Simulation summary

crystal & symmetry & method & enthalpy of formation [eV per atom] \\
\hline
NaSbTe$_2$ & No. 123 & DFT-PBE & -0.35 \\
RuNiSi$_4$ (ruthenium nickel silicide) & No. 123 & DFT-r2SCAN & -0.35 \\
Ga$_3$SbTe$_6$ & No. 160 & r2SCAN+D3(BJ) & -0.19 \\
InGa$_3$B$_2$As$_6$ & No. 156 & DFT-PBEsol & 0.04 \\